Calculated properties

- a-Fe75B20Co5: r2SCAN (remark: a learned potential made the glass) density 7.386 g/cm^3, mean coordination number ⟨r⟩ 12.2, mean nearest-neighbour bond distance 2.469 Å, formation energy E_f 0.0297 eV atom⁻¹
- a-Fe48Co29B23: r2SCAN (remark: a learned potential made the glass) density 7.648 g/cm^3, mean coordination number ⟨r⟩ 12.2, mean nearest-neighbour bond distance 2.433 Å, formation energy E_f -0.00614 eV atom⁻¹
- amorphous As24Ge11.5Sb11S53.5: a learned potential density 3.328 g/cm^3, number density of atoms 35.24 atoms/nm³, average coordination 2.597
- melt-quenched amorphous SiO2-Al2O3-ZnO (molar ratio 72.9:17.6:9.4): r2SCAN+rVV10 (remark: a learned potential made the glass) density 2.568 g/cm^3, Young's modulus of elasticity 81.6 GPa, average cation coordination number 4.08, mean nearest-neighbour bond distance 1.701 Å, formation energy E_f -2.93 eV atom⁻¹